Calculated properties

| Formula | Case | Method | Remark | Result |
|---|---|---|---|---|
| Si3N4 on the polar faces of GaN | Si atom (bonded to 3 N at 1.71 to 1.79 Å; 1.6 Å from the defect's centre; 4.4 Å into the amorphous Si3N4 from the interface at the Ga face (0001) of GaN) at an N vacancy (charge +1; 3.4 Å into the amorphous Si3N4 from the interface at the Ga face (0001) of GaN) in a stack | r2SCAN ΔSCF on HSE06 geometries | atoms' shifts narrowly missed their lab check; one small model of the interface; the frozen core made Si's shifts 12% too large in test molecules | Si 2p core-level shift with respect to the mean binding energy in the interior of a-Si$_{3}$N$_{4}$ without the defect 0.08 eV |
| Si$_{3}$N$_{4}$ on polar-face Al$_{0.25}$Ga$_{0.75}$N | Si atom (bonded to 4 N at 1.69 to 1.77 Å; 1.7 Å from the defect's centre; 4.3 Å into the amorphous Si3N4 from the interface at the N face (000-1) of Al0.25Ga0.75N) at an N dangling bond (backed by two Si) (charge 0; spin moment 1 μB; 3.4 Å into the amorphous Si3N4 from the interface at the N face (000-1) of Al0.25Ga0.75N) in a stack | HSE06 ΔSCF | atoms' shifts narrowly missed their lab check; one small model of the interface; the mean of any spin-split line; the frozen core made Si's shifts 12% too large in test molecules | Si 2p binding energy shift with respect to the same atom without the defect -0.10 eV |
| SiO$_{2}$ on the {0001} faces of 4H-SiC | Si atom (bonded to 2 O at 1.59 to 1.92 Å and 2 C at 1.86 to 1.87 Å; 1.9 Å from the defect's centre; 0.6 Å into the 4H-SiC from the interface at the Si face (0001) of 4H-SiC) at a C vacancy (charge +2; 1.3 Å into the 4H-SiC from the interface at the Si face (0001) of 4H-SiC) in a stack | PBEsol ΔSCF on HSE06 geometries | atoms' shifts narrowly missed their lab check; one small model of the interface; atoms move off their sites; the frozen core made Si's shifts 12% too large in test molecules | Si 2p binding energy shift with respect to the same atom without the defect 1.85 eV; Si 2p core-level shift in the initial-state approximation, with respect to the same atom in the absence of the defect 1.83 eV; final-state term of ΔE$_{B}$(Si 2p) relative to the same atom in the defect-free model 0.02 eV |
| crystalline Si(001) with a nitrided SiO$_{2}$ overlayer | Si atom (bonded to 2 N at 1.71 to 1.72 Å and 2 Si at 2.32 to 2.37 Å; bonded to the added N; 1.3 Å into the Si from the interface) at a regular Si-Si bond with added N (charge -1; 1.0 Å into the Si from the interface) in a stack | r2SCAN ΔSCF on HSE06 geometries | atoms' shifts narrowly missed their lab check; one small model of the interface; the frozen core made Si's shifts 12% too large in test molecules | binding-energy shift of the Si 2p photoemission line from its mean position in the defect-free Si interior 0.27 eV |